Simulation summary

Calculations on Cl5Cs3Ni (I4/mcm) (compare: mixture) with RPBE yield a GGA-RPBE atomic volume of 41.32 Å³/atom and a formation energy computed using the RPBE functional of -1.526 eV/atom.
With RPBE, we obtain for Rb2Sc2Se5Sn (P2_1/m) (compare: mixture) a GGA-RPBE atomic volume of 34.66 Å³/atom and a formation energy computed using the RPBE functional of -1.306 eV/atom.
Calculations on MgBe2H6 (Ibam) (compare: mixture) with RPBE yield a GGA-RPBE atomic volume of 10.74 Å³/atom and a formation energy computed using the RPBE functional of -0.043 eV/atom.
Calculations on Co5Pt2V (Amm2) (compare: mixture) with RPBE yield a GGA-RPBE atomic volume of 12.67 Å³/atom, a formation energy computed using the RPBE functional of -0.192 eV/atom and a largest atomic magnetic moment calculated with the RPBE functional of 1.91 μ_B.